DFT results

* Cu2GeSe3 in Cc: HSE06 magnetic moment 0.00 μB per atom
* K3O12U4 in Im-3m: r2SCAN density 6.76 g/cm³, energy above competing phases 27 meV/atom, cohesive energy 6.29 eV/atom, states at Fermi level 0.94 per eV per atom
* BiGd2I2 in P-3m1: r²SCAN+rVV10 formation energy -1.34 eV per atom
* F6InSc(11-20) slab in R-3: r2SCAN surface energy 0.84 J/m²